Simulation summary

According to r²SCAN+rVV10, the reaction O-H* + Mo(NtBu)2(NMe2)2 → O-Mo(NtBu)(NHtBu)(NMe2)2* (Mo(NtBu)2(NMe2)2 = bis(tert-butylimido)bis(dimethylamido)molybdenum) on a-HfO2 slab with 6.7 surface OH per nm² (2.39 nm² cell) (remark: not checked against measurements; one patch of a glass that a learned potential made) has a reaction energy (from the separated reactants to the adsorbed products) of -2.09 eV.